Computed values

We ran r2SCAN on FrCsAu6Se4 in C2/m (+0.8% biaxial strain in the (010) plane) (remark: doubtful: it relaxed to a cell whose proportions differ from the given one's by over 8%) and found that its direction-averaged hole mass mh (harmonic mean) is 0.615 m₀, its E_strained − E_unstrained is 0.158 meV atom⁻¹ and its average in-plane stress (σxx + σyy)/2 (tensile > 0) is 0.129 GPa.